r2SCAN+rVV10 gives an unsupported (011) nanosheet comprising 8 cationic layers of orthorhombic Pca21-Hf0.5Zr0.5O2 (polar axis c, Hf and Zr in alternate planes, with 2 × (O replaced by 2 F) on each face per 37 Å² cell) (remark: not checked against measurements) a mean bond length of F bound to 1 cation (at the polarization's negative face) of 1.88 Å, a mean Bader charge of F bound to 1 cation (at the polarization's negative face) of -0.65 e, a mean bond length of fluorine with 2 cation neighbours on the negatively polarised face of 2.14 angstrom, an avg. F Bader charge (bound to 2 cations, negative polar face) of -0.77 e, a mean bond length of oxygen with 3 cation neighbours on the negatively polarised face of 2.07 angstrom and an avg. O Bader charge (bound to 3 cations, negative polar face) of -1.27 e.

r2SCAN+rVV10 gives a free-standing (110) film of 8 cation layers cut from monoclinic (P21/c) ZrO2 (with 3 × (O replaced by 2 F) on each face per 39 Å² cell) (remark: not checked against measurements) an average bond length of surface F bonded to 1 cation of 1.88 angstrom, a mean QTAIM charge of surface fluorine bonded to 1 cation of -0.65 e, a mean cation–F bond length for 2-coordinate F at the surface of 2.17 angstrom, an average Bader charge on surface F atoms bonded to 2 cations of -0.76 e, a mean cation–O bond length for 3-coordinate O at the surface of 2.09 angstrom and an average Bader charge on surface O atoms bonded to 3 cations of -1.28 e.